Computed values

orthorhombic InMoO$_4$ (010) in Cmmm, 13.6 Å film by r2SCAN+rVV10 → work function 4.9 eV
Zr3Pt3ZnAl2 in Amm2, (010) surface, 6.1 Å film by DFT-HSE06 → work function 3.7 eV